According to DFT (PBEsol), the ZrTi2SiO8(010) surface (space group Cmmm) (slab thickness = 9.7 Å) has a theoretical direct band gap of 1.188 eV.
According to optB88-vdW, Pb3CdSSe3 (space group Imm2) has an effective mass of electrons of 0.43 m_0.
At the hybrid DFT (HSE06) level, the (110) surface of IrPtNi3Al5 (space group P4mm) (8.2 Å film) (remark: doubtful: it includes the strain energy of another functional's geometry) shows a surface energy σ of 1.7 J m⁻².
At the DFT (PBEsol) level, a neutral copper interstitial (Cu_i) in AuCu5Sn4 (space group P1) (vs. pure elements, 30 atoms/cell) shows a defect formation enthalpy ΔHf of 0.0 eV.
At the DFT (r2SCAN) level, Ti4Ni2O (space group Fd-3m) shows an electronic density of states near the Fermi level (within about 0.4 eV) of 0.747 states/eV per atom, a spin polarisation of the electronic states near the Fermi level of 21.28 % and a largest local magnetic moment (spin contribution) of 0.468 μB.
According to r2SCAN+D3(BJ)-ATM, Pt3Pd2Zn4 (space group P-3m1) has an electronic density of states near the Fermi level (within about 0.2 eV) of 0.259 states/eV per atom.
At the DFT (PBEsol) level, Nb4Pd3PtGe4 (space group Pm) shows an enthalpy of formation of -0.6 eV atom⁻¹.
At the PET-MAD-S 1.6+D3(BJ) (machine-learned potential) level, the (100) surface of SrYSe2F (space group P4/nmm) (8.1 Å film) shows a surface energy σ of 0.8 J m⁻².
At the hybrid DFT (HSE06) level, chalcopyrite silver indium ditelluride shows a theoretical largest gap near EF of 0.959 eV and a theoretical energy gap between occupied and unoccupied states of 0.959 eV. In the lab, it shows a band gap of 0.96 eV (chalcopyrite).
According to hybrid DFT (HSE06), TaTi3V6Cu2 (space group R3m) has an enthalpy of formation of 0.0 eV atom⁻¹.
According to PET-OMat-S (machine-learned potential), SrGaAlSe4 (space group P4/nbm) has an enthalpy of formation of -1.2 eV atom⁻¹.
According to DFT (r2SCAN), Hf2ZrCo4Si4 (space group Immm) has a density of 8.767 g/cm3, a mean nearest-neighbour distance of 2.425 angstrom, a unit-cell parameter a of 3.739 angstrom, a cell length b of 6.421 angstrom, a unit-cell edge length c of 12.57 angstrom and an average distance from Hf to its 6 nearest neighbors of 2.734 angstrom.
According to r2SCAN+D3(BJ), a neutral Bi vacancy (site 2 of 2) in Cs3RbAg2Bi2 (space group Pm) (32-atom cell) has a total magnetization of the cell of 1 μB and a largest local magnetic moment (spin contribution) of 0.049 μB.
At the DFT (PBEsol) level, the (110) surface of Pd2AuCu3 (space group P4/mmm) (8.6 Å film) shows an electronic density of states near the Fermi level (within about 0.2 eV) of 0.322 states/eV per atom.
According to hybrid DFT (HSE06), the Cu2Zn3(100) surface (space group Fdd2) (slab thickness = 4.3 Å) has a vacuum work function of 4.5 eV.
According to MS-B86bl, substitutional phosphorus on the carbon site (P_C) in NaCN4H3O (space group Pmma) (1 of 4 replaced) has a total magnetization of the cell of 0.999 μB and a largest local magnetic moment (spin contribution) of 0.215 μB.